OH-functionalized amorphous SiO2 at 4.1 OH/nm², etch step (*O)SiF3 + CF4(g) → *OCF3 + SiF4(g) (CF4 breaking the last Si-O back bond; once the site has reacted with 2 HF), Si site with initial Si-F bond lengths of 1.56, 1.57 and 1.57 Å and Si-O of 1.60 Å, cleavage of the 1.60 Å bond, 1.45 nm² surface cell by HSE06-D3(BJ)//r2SCAN+rVV10 with a CCSD(T) cluster correction (remark: not checked against measurements; a better way to the gas may need less; one patch of a glass that a learned potential made; one site of one small amorphous model; the surface is metastable, as it has a lower form) => desorption energy of the gaseous product 0.25 eV